Q: What does EAM (force field) give for Zr2Co2Au (Immm) (remark: doubtful: it relaxed to a cell whose proportions differ from the given one's by over 8%)?
A: The lowest optical phonon at the zone centre (negative if imaginary) is 19.32 cm⁻¹.